Relaxed structures from a DFT study of Zn on Ge's site at the perfect screw dislocation in Ge (Fd-3m)

They can include metastable forms and reference structures, such as a clean host or a free molecule. Learned potentials proposed many of the starting structures, and made any amorphous part.

The defect in the dipole's cell (Ge575Zn, charge -2), relaxed in r2SCAN:
576
Lattice="21.2816 -19.7002 2.0054 20.7081 19.7002 -2.014 0 0 16.0607" pbc="T T T"
Ge 30.177 10.251 -1.003
Ge 27.842 9.473 -0.771
Ge 13.868 6.905 -0.657
Ge 13.872 9.364 -0.723
Ge 25.531 6.193 -0.556
Ge 16.19 10.206 -0.582
Ge 23.178 10.284 -0.564
Ge 25.489 13.589 -0.606
Ge 18.557 6.136 -0.485
Ge 20.872 6.981 -0.474
Ge 20.86 9.441 -0.52
Ge 16.187 12.667 -0.549
Ge 23.168 12.747 -0.514
Ge 18.502 13.509 -0.472
Ge 18.589 3.678 -0.339
Ge 18.475 15.968 -0.339
Ge 20.782 16.823 -0.314
Ge 20.715 19.279 -0.061
Ge 14.191 -0.476 0.05
Ge 16.449 0.378 -0.031
Ge 40.805 0.406 -0.001
Ge 5.836 0.473 0.083
Ge 30.046 0.578 0.293
Ge 25.749 -3.672 0.412
Ge 14.115 -2.941 0.372
Ge 33.689 2.815 0.414
Ge 5.713 2.922 0.37
Ge 36.038 3.592 0.387
Ge 28.061 -2.821 0.566
Ge 8.046 3.672 0.627
Ge 11.826 -6.299 0.745
Ge 11.836 -3.879 0.666
Ge 8.046 6.151 0.732
Ge 31.36 6.971 0.843
Ge 30.462 -6.966 0.874
Ge 10.36 9.422 1.012
Ge 31.351 9.424 0.959
Ge 9.47 -6.99 1.083
Ge 10.36 6.954 1.092
Ge 32.777 -6.159 1.23
Ge 29.009 6.268 1.221
Ge 12.697 10.197 1.238
Ge 32.776 -3.678 1.325
Ge 28.961 3.843 1.299
Ge 26.681 10.286 1.287
Ge 26.675 12.755 1.348
Ge 7.064 -2.774 1.437
Ge 12.755 2.798 1.407
Ge 15.052 6.107 1.4
Ge 17.364 9.4 1.443
Ge 24.353 9.469 1.426
Ge 15.015 13.483 1.448
Ge 22.045 6.167 1.542
Ge 17.374 6.941 1.495
Ge 24.362 7.009 1.461
Ge 19.681 10.242 1.487
Ge 19.669 12.701 1.53
Ge 21.984 13.546 1.519
Ge 4.749 -3.642 1.562
Ge 35.11 -2.929 1.587
Ge 26.693 2.924 1.614
Ge 15.073 3.645 1.553
Ge 10.754 -0.568 1.673
Ge 19.764 2.856 1.706
Ge 22.07 3.706 1.683
Ge 21.949 16.004 1.661
Ge 34.971 -0.477 1.854
Ge 26.632 0.458 1.924
Ge 17.543 -0.455 2.038
Ge 24.378 -0.399 2.003
Ge 2.29 0.439 1.985
Ge 12.972 0.369 1.964
Ge 19.845 0.401 1.985
Ge 37.293 0.38 1.978
Ge 6.974 -0.34 2.113
Ge 20.035 -16.838 2.267
Ge 22.342 -15.986 2.293
Ge 22.237 -3.701 2.306
Ge 17.595 -2.913 2.278
Ge 24.542 -2.846 2.35
Ge 37.255 2.832 2.336
Ge 22.316 -13.527 2.429
Ge 19.953 -7.005 2.438
Ge 22.266 -6.159 2.45
Ge 15.288 -3.759 2.382
Ge 4.544 3.741 2.385
Ge 15.319 -13.63 2.542
Ge 17.636 -12.776 2.469
Ge 24.631 -12.686 2.509
Ge 17.642 -10.313 2.522
Ge 24.632 -10.225 2.544
Ge 19.959 -9.466 2.481
Ge 15.298 -6.216 2.52
Ge 26.955 -6.922 2.622
Ge 10.625 -2.894 2.612
Ge 32.545 3.618 2.617
Ge 12.979 -9.505 2.728
Ge 26.949 -9.38 2.686
Ge 12.987 -7.055 2.739
Ge 29.311 -3.65 2.698
Ge 29.293 -6.123 2.818
Ge 9.201 3.008 2.76
Ge 32.525 6.091 2.785
Ge 30.092 0.597 2.926
Ge 9.103 0.597 3.046
Ge 30.173 10.27 3.017
Ge 33.981 -7.049 3.234
Ge 8.3 -6.13 3.163
Ge 30.193 3.01 3.22
Ge 11.55 6.115 3.171
Ge 8.314 -3.655 3.281
Ge 11.551 3.644 3.315
Ge 27.85 7.015 3.285
Ge 13.865 9.399 3.299
Ge 27.844 9.476 3.277
Ge 31.624 -2.883 3.357
Ge 13.873 6.933 3.365
Ge 16.192 10.211 3.435
Ge 23.175 10.276 3.449
Ge 25.485 13.576 3.396
Ge 18.549 6.128 3.528
Ge 25.526 6.199 3.469
Ge 20.865 6.974 3.538
Ge 20.856 9.434 3.492
Ge 16.183 12.668 3.465
Ge 23.166 12.736 3.498
Ge 18.497 13.516 3.545
Ge 36.282 -3.759 3.585
Ge 3.545 -2.837 3.63
Ge 16.266 2.817 3.621
Ge 25.529 3.74 3.608
Ge 38.589 -2.91 3.692
Ge 23.228 2.892 3.721
Ge 18.579 3.668 3.673
Ge 18.471 15.977 3.68
Ge 20.777 16.827 3.706
Ge 38.532 -0.45 3.925
Ge 27.973 -0.339 3.876
Ge 3.38 -0.392 3.982
Ge 21.005 -0.424 4.027
Ge 16.311 0.37 3.99
Ge 23.287 0.436 3.998
Ge 33.965 0.383 3.997
Ge 40.835 0.402 3.984
Ge 20.695 19.281 3.982
Ge 13.991 -0.492 4.099
Ge 5.638 0.46 4.065
Ge 23.522 -16.807 4.271
Ge 18.861 -16.031 4.316
Ge 18.763 -3.736 4.303
Ge 21.068 -2.88 4.281
Ge 31.75 -0.558 4.301
Ge 21.143 -12.724 4.448
Ge 18.785 -6.195 4.439
Ge 25.746 -3.641 4.425
Ge 14.112 -2.941 4.386
Ge 5.715 2.923 4.387
Ge 36.058 3.638 4.411
Ge 18.826 -13.57 4.452
Ge 25.806 -13.502 4.519
Ge 21.138 -10.262 4.491
Ge 16.47 -9.499 4.546
Ge 23.457 -9.418 4.535
Ge 16.471 -7.038 4.515
Ge 23.453 -6.956 4.484
Ge 28.061 -2.775 4.547
Ge 14.152 -12.807 4.606
Ge 25.772 -6.108 4.583
Ge 11.779 -3.691 4.642
Ge 33.728 2.814 4.551
Ge 28.128 -12.685 4.695
Ge 14.156 -10.349 4.683
Ge 28.13 -10.228 4.71
Ge 11.78 -6.171 4.746
Ge 7.994 3.86 4.683
Ge 8.002 6.281 4.763
Ge 30.467 -6.983 4.895
Ge 31.359 6.942 4.872
Ge 30.459 -9.444 4.967
Ge 10.366 9.431 5.029
Ge 31.35 9.409 4.958
Ge 9.463 -6.966 5.113
Ge 10.357 6.97 5.101
Ge 32.822 -6.291 5.229
Ge 29.042 6.145 5.247
Ge 32.832 -3.87 5.303
Ge 12.694 10.214 5.283
Ge 26.66 10.313 5.303
Ge 7.074 -2.816 5.419
Ge 29.048 3.664 5.357
Ge 15.051 6.09 5.413
Ge 24.345 9.471 5.444
Ge 26.657 12.77 5.369
Ge 12.764 2.758 5.451
Ge 17.371 6.933 5.512
Ge 24.351 7.01 5.48
Ge 17.364 9.395 5.457
Ge 19.683 10.241 5.5
Ge 19.673 12.702 5.54
Ge 15.018 13.484 5.467
Ge 21.99 13.549 5.53
Ge 4.755 -3.663 5.563
Ge 35.113 -2.934 5.593
Ge 26.713 2.924 5.617
Ge 15.079 3.622 5.571
Ge 22.036 6.17 5.558
Ge 9.073 0.55 5.687
Ge 19.751 2.857 5.721
Ge 22.056 3.711 5.701
Ge 21.961 16.01 5.672
Ge 35.181 -0.47 5.909
Ge 26.836 0.474 5.905
Ge 17.536 -0.459 6.004
Ge 6.856 -0.388 5.978
Ge 24.517 -0.387 6.011
Ge 19.819 0.401 5.975
Ge 37.443 0.377 5.997
Ge 12.855 0.324 6.129
Ge 2.288 0.437 6.052
Ge 20.052 -16.843 6.278
Ge 22.356 -15.995 6.305
Ge 22.248 -3.69 6.325
Ge 17.585 -2.915 6.284
Ge 37.272 2.822 6.345
Ge 22.325 -13.535 6.442
Ge 15.281 -3.766 6.4
Ge 24.561 -2.835 6.377
Ge 4.545 3.742 6.397
Ge 17.65 -12.762 6.487
Ge 24.64 -12.69 6.524
Ge 17.645 -10.302 6.54
Ge 19.964 -9.458 6.499
Ge 19.958 -6.998 6.457
Ge 15.297 -6.225 6.527
Ge 22.274 -6.15 6.467
Ge 15.329 -13.6 6.583
Ge 24.633 -10.231 6.558
Ge 26.952 -6.948 6.63
Ge 9.204 2.874 6.629
Ge 12.975 -9.507 6.712
Ge 26.958 -9.414 6.694
Ge 12.975 -7.045 6.702
Ge 29.274 -3.656 6.682
Ge 32.514 3.632 6.699
Ge 29.276 -6.128 6.826
Ge 10.626 -3.022 6.776
Ge 32.517 6.108 6.828
Ge 31.725 -0.605 6.944
Ge 30.175 10.245 7.027
Ge 10.726 -0.613 7.06
Ge 8.277 -6.124 7.19
Ge 31.627 -3.016 7.228
Ge 11.529 6.109 7.179
Ge 33.976 -7.028 7.302
Ge 8.274 -3.656 7.332
Ge 11.514 3.634 7.298
Ge 27.841 7.024 7.257
Ge 13.872 9.363 7.308
Ge 27.839 9.476 7.26
Ge 30.202 2.883 7.394
Ge 13.868 6.904 7.373
Ge 16.191 10.206 7.448
Ge 25.487 13.591 7.425
Ge 18.555 6.136 7.546
Ge 25.527 6.194 7.476
Ge 20.858 9.442 7.511
Ge 23.176 10.286 7.467
Ge 16.187 12.666 7.48
Ge 23.166 12.748 7.517
Ge 36.28 -3.761 7.595
Ge 3.567 -2.841 7.636
Ge 16.279 2.824 7.646
Ge 25.544 3.736 7.625
Ge 20.87 6.982 7.558
Ge 18.502 13.509 7.558
Ge 38.584 -2.909 7.716
Ge 23.234 2.894 7.724
Ge 18.583 3.678 7.694
Ge 18.475 15.968 7.692
Ge 20.782 16.823 7.715
Ge 33.86 0.328 7.868
Ge 38.531 -0.455 7.996
Ge 3.52 -0.392 8.004
Ge 20.984 -0.422 8.015
Ge 27.862 -0.379 8.041
Ge 16.447 0.377 8
Ge 23.286 0.436 7.964
Ge 40.814 0.405 8.026
Ge 20.716 19.279 7.97
Ge 14.19 -0.478 8.081
Ge 5.838 0.475 8.113
Ge 23.523 -16.804 8.297
Ge 18.871 -16.025 8.318
Ge 18.756 -3.729 8.315
Ge 21.062 -2.877 8.292
Ge 30.08 0.558 8.335
Ge 25.755 -3.659 8.444
Ge 14.114 -2.942 8.403
Ge 5.717 2.923 8.401
Ge 36.073 3.615 8.418
Ge 18.835 -13.566 8.467
Ge 25.81 -13.499 8.543
Ge 21.15 -12.723 8.458
Ge 21.141 -10.264 8.504
Ge 23.458 -9.42 8.549
Ge 16.463 -7.036 8.532
Ge 23.452 -6.96 8.5
Ge 18.778 -6.19 8.453
Ge 33.752 2.762 8.547
Ge 14.145 -12.785 8.638
Ge 16.468 -9.497 8.565
Ge 25.773 -6.122 8.595
Ge 28.074 -2.81 8.593
Ge 14.14 -10.315 8.702
Ge 11.834 -3.88 8.696
Ge 8.049 3.672 8.658
Ge 28.123 -12.663 8.762
Ge 28.127 -10.209 8.756
Ge 11.825 -6.301 8.775
Ge 8.047 6.151 8.763
Ge 30.464 -6.967 8.905
Ge 31.36 6.959 8.92
Ge 30.464 -9.434 8.984
Ge 10.361 9.422 9.043
Ge 31.357 9.424 8.984
Ge 9.47 -6.992 9.114
Ge 10.361 6.954 9.122
Ge 32.779 -6.163 9.26
Ge 29.002 6.277 9.254
Ge 12.697 10.197 9.268
Ge 26.68 10.286 9.32
Ge 32.777 -3.684 9.363
Ge 12.754 2.797 9.437
Ge 29.008 3.858 9.356
Ge 15.052 6.107 9.431
Ge 26.675 12.756 9.378
Ge 7.062 -2.768 9.467
Ge 17.372 6.942 9.525
Ge 24.362 7.011 9.495
Ge 17.363 9.402 9.474
Ge 24.351 9.471 9.456
Ge 19.68 10.244 9.517
Ge 15.015 13.484 9.476
Ge 21.982 13.548 9.55
Ge 4.749 -3.64 9.593
Ge 35.115 -2.943 9.607
Ge 26.721 2.928 9.637
Ge 15.071 3.645 9.584
Ge 22.045 6.167 9.572
Ge 19.668 12.703 9.561
Ge 10.753 -0.568 9.701
Ge 19.761 2.856 9.735
Ge 22.067 3.707 9.715
Ge 21.947 16.005 9.693
Ge 34.99 -0.502 9.895
Ge 24.385 -0.394 10.033
Ge 2.291 0.44 10.014
Ge 12.971 0.369 9.994
Ge 19.843 0.402 10.017
Ge 37.306 0.374 10.004
Ge 26.644 0.462 9.959
Ge 17.543 -0.456 10.069
Ge 6.972 -0.336 10.144
Ge 20.046 -16.839 10.293
Ge 22.35 -15.984 10.318
Ge 22.239 -3.698 10.336
Ge 17.594 -2.914 10.309
Ge 15.287 -3.76 10.412
Ge 24.545 -2.841 10.382
Ge 37.27 2.826 10.373
Ge 4.545 3.742 10.415
Ge 22.319 -13.526 10.46
Ge 17.65 -12.773 10.502
Ge 24.634 -12.684 10.538
Ge 19.961 -9.464 10.512
Ge 19.954 -7.004 10.468
Ge 22.268 -6.157 10.48
Ge 15.328 -13.614 10.597
Ge 17.643 -10.31 10.556
Ge 24.634 -10.223 10.574
Ge 15.298 -6.218 10.552
Ge 10.625 -2.893 10.642
Ge 26.951 -9.377 10.716
Ge 26.958 -6.918 10.653
Ge 29.316 -3.643 10.731
Ge 32.596 3.615 10.709
Ge 12.983 -9.504 10.766
Ge 12.986 -7.053 10.769
Ge 29.295 -6.118 10.848
Ge 9.201 3.008 10.793
Ge 32.541 6.093 10.854
Ge 30.11 0.613 10.98
Ge 30.172 10.279 11.042
Ge 9.103 0.598 11.077
Ge 8.297 -6.123 11.189
Ge 11.55 6.115 11.202
Ge 33.981 -7.05 11.268
Ge 8.313 -3.65 11.309
Ge 30.228 3.023 11.283
Ge 11.553 3.644 11.346
Ge 27.859 7.012 11.334
Ge 13.864 9.401 11.331
Ge 27.848 9.474 11.306
Ge 31.627 -2.874 11.391
Ge 13.874 6.934 11.396
Ge 25.484 13.577 11.426
Ge 25.531 6.201 11.498
Ge 20.856 9.435 11.522
Ge 16.191 10.215 11.465
Ge 23.174 10.277 11.48
Ge 16.18 12.674 11.498
Ge 23.165 12.737 11.528
Ge 36.28 -3.759 11.618
Ge 25.547 3.744 11.639
Ge 18.549 6.129 11.557
Ge 20.865 6.975 11.568
Ge 18.495 13.518 11.576
Ge 38.587 -2.91 11.722
Ge 3.543 -2.836 11.661
Ge 16.265 2.817 11.65
Ge 23.241 2.895 11.743
Ge 18.578 3.669 11.703
Ge 18.467 15.978 11.713
Ge 20.773 16.828 11.737
Ge 27.982 -0.33 11.914
Ge 38.53 -0.451 11.963
Ge 3.378 -0.391 12.013
Ge 16.31 0.371 12.02
Ge 23.292 0.44 12.028
Ge 33.991 0.389 12.005
Ge 40.833 0.402 12.014
Ge 20.69 19.283 12.015
Ge 13.991 -0.491 12.129
Ge 21.01 -0.422 12.055
Ge 5.636 0.462 12.096
Ge 23.522 -16.806 12.301
Ge 18.87 -16.032 12.333
Ge 18.765 -3.734 12.333
Ge 21.07 -2.878 12.311
Ge 31.775 -0.552 12.339
Ge 14.113 -2.94 12.417
Ge 5.712 2.925 12.419
Ge 36.052 3.618 12.421
Ge 18.828 -13.571 12.49
Ge 25.806 -13.501 12.549
Ge 21.144 -12.723 12.478
Ge 21.139 -10.262 12.522
Ge 16.474 -7.036 12.546
Ge 23.454 -6.954 12.514
Ge 18.787 -6.193 12.47
Ge 25.749 -3.638 12.456
Ge 16.474 -9.496 12.581
Ge 23.458 -9.417 12.565
Ge 25.773 -6.106 12.613
Ge 28.064 -2.77 12.58
Ge 33.755 2.771 12.647
Ge 14.16 -12.799 12.659
Ge 28.128 -12.685 12.725
Ge 14.16 -10.342 12.723
Ge 28.13 -10.228 12.74
Ge 11.78 -3.689 12.671
Ge 7.992 3.861 12.715
Ge 11.781 -6.168 12.777
Ge 8.001 6.281 12.794
Ge 30.466 -6.981 12.926
Ge 31.379 6.973 12.943
Ge 30.458 -9.442 12.997
Ge 31.347 9.428 12.979
Ge 9.462 -6.959 13.134
Ge 10.356 6.97 13.131
Ge 10.364 9.432 13.059
Ge 32.82 -6.289 13.26
Ge 32.831 -3.868 13.337
Ge 29.066 6.138 13.284
Ge 12.693 10.216 13.314
Ge 26.664 10.312 13.333
Ge 7.074 -2.814 13.449
Ge 15.051 6.091 13.444
Ge 26.658 12.768 13.398
Ge 12.765 2.759 13.483
Ge 29.093 3.654 13.454
Ge 17.372 6.935 13.541
Ge 24.354 7.009 13.51
Ge 17.364 9.398 13.488
Ge 24.347 9.47 13.473
Ge 19.684 10.241 13.53
Ge 15.016 13.488 13.502
Ge 4.755 -3.662 13.593
Ge 35.112 -2.935 13.626
Ge 26.737 2.932 13.646
Ge 15.081 3.623 13.602
Ge 22.038 6.171 13.586
Ge 19.673 12.703 13.571
Ge 21.99 13.549 13.561
Ge 9.072 0.551 13.718
Ge 19.757 2.858 13.747
Ge 22.062 3.712 13.725
Ge 21.959 16.011 13.703
Ge 35.173 -0.475 13.94
Ge 26.842 0.481 13.946
Ge 17.538 -0.457 14.033
Ge 6.856 -0.386 14.008
Ge 24.524 -0.385 14.04
Ge 19.822 0.402 14.003
Ge 37.432 0.381 14.029
Ge 2.284 0.437 14.084
Ge 12.855 0.324 14.158
Ge 20.045 -16.843 14.307
Ge 22.35 -15.996 14.332
Ge 17.588 -2.912 14.314
Ge 15.284 -3.762 14.43
Ge 22.25 -3.69 14.354
Ge 24.561 -2.834 14.407
Ge 37.263 2.828 14.373
Ge 4.538 3.741 14.428
Ge 22.323 -13.536 14.474
Ge 17.641 -12.767 14.522
Ge 19.963 -9.459 14.53
Ge 19.959 -6.998 14.488
Ge 22.275 -6.151 14.497
Ge 15.324 -13.615 14.634
Ge 24.638 -12.692 14.554
Ge 17.647 -10.305 14.574
Ge 24.631 -10.233 14.588
Ge 15.3 -6.219 14.558
Zn 32.486 3.638 14.613
Ge 26.956 -9.416 14.724
Ge 12.979 -7.04 14.732
Ge 26.95 -6.95 14.661
Ge 29.273 -3.655 14.716
Ge 9.203 2.875 14.66
Ge 12.976 -9.498 14.751
Ge 10.627 -3.022 14.806
Ge 29.273 -6.125 14.856
Ge 32.511 6.039 14.86
Ge 31.722 -0.589 14.989
Ge 10.726 -0.612 15.092
Ge 8.278 -6.125 15.218
Ge 11.529 6.109 15.209
Ge 33.975 -7.026 15.333
Ge 31.624 -3.001 15.255
Ge 11.513 3.635 15.329
Ge 27.846 7.021 15.285
Ge 8.275 -3.657 15.359
Ge 30.291 2.916 15.507
Ge 36.274 -3.755 15.632
Ge 25.543 3.734 15.648
Ge 38.579 -2.906 15.749
Ge 3.566 -2.841 15.666
Ge 16.283 2.825 15.677
Ge 23.235 2.894 15.75
Ge 33.858 0.366 15.888
Ge 38.521 -0.452 16.027
Ge 3.518 -0.392 16.035
Ge 20.987 -0.42 16.043
Ge 23.287 0.436 15.992
Ge 27.855 -0.397 16.077
Ge 23.513 -16.805 16.328
Ge 18.862 -16.028 16.35
Ge 18.76 -3.725 16.344
Ge 21.065 -2.875 16.322
Ge 18.832 -13.57 16.499
Ge 21.145 -12.726 16.489
Ge 21.139 -10.268 16.535
Ge 23.448 -6.967 16.53
Ge 18.783 -6.184 16.483
Ge 25.808 -13.5 16.574
Ge 16.471 -9.486 16.594
Ge 23.454 -9.425 16.58
Ge 16.47 -7.029 16.562
Ge 25.765 -6.131 16.626
Ge 14.103 -12.776 16.668
Ge 14.153 -10.314 16.732
Ge 28.121 -12.663 16.792
Ge 28.125 -10.21 16.786
Ge 30.462 -9.434 17.014
